Simulation summary

| Crystal | Symmetry | Case | Theory | Vacuum work function [eV] |
|---|---|---|---|---|
| AcCuTeO6 (11-20) | P312 | slab thickness = 7.8 Å | r²SCAN | 6.4 |